We ran r²SCAN on a Zn atom (bonded to 4 O and 1 H; to 4 O without the defect; 1.99 Å from the defect) at interstitial H (charge -1; as H on metal; nearest metals In at 1.8 Å, Zn at 2.0 Å, Ga at 2.9 Å, Ga at 3.0 Å and Ga at 3.2 Å) in amorphous InGaZnO4 (remark: not checked against measurements; a learned potential made the glass; usually not the lowest form at this charge; includes a lasting rearrangement of the glass; without the cell's charged background, about 0.2 eV higher per unit of positive charge; with the core hole its sign may differ) and found that its initial-state Zn 1s binding-energy shift (relative to its element's mean in the defect-free film) is -0.23 eV and its initial-state Zn 1s binding-energy shift (relative to the same atom without the defect) is 0.06 eV.